DFT results

At the optB88-vdW//rev-vdW-DF2 level, the reaction H2* → 2 H* on Ru(0001) precovered with 2.0 tmm per nm² (1.02 nm² cell, tmm: trimethylenemethane) (remark: the same calculation in rev-vdW-DF2 missed its lab check on clean surfaces' barriers) shows an activation barrier relative to the adsorbed reactant of 0.01 eV, an Ea,rev (from separately adsorbed products) of 0.78 eV, an apparent activation energy relative to the gas-phase reactant of -0.34 eV and a change in transition-state energy from the clean surface, with both energies relative to the gas of 0.05 eV.

At the rev-vdW-DF2 level, the surface reaction CCH2CH2CCCH2CHC_ads → CCH2CH2CCCHCHC_ads + H_ads on single-crystal Ir(111) (remark: this method missed its lab check) shows an activation barrier relative to the adsorbed reactant of 1.09 eV.

According to rev-vdW-DF2, Al(CH3)Br2(ads) → AlBr2(ads) + CH3(ads) on Mo(111) (remark: this method missed its lab check) has an activation barrier relative to the adsorbed reactant of 0.54 eV and an apparent activation energy relative to the gas-phase reactant of -3.19 eV.

At the rev-vdW-DF2 level, the reaction Rh(acac)(CO)2* → Rh(acac)(CO)* + CO* on Rh(211) (acac: acetylacetonate) (remark: this method missed its lab check) shows an activation barrier relative to the adsorbed reactant of 0.12 eV and an apparent activation energy relative to the gas-phase reactant of -4.00 eV.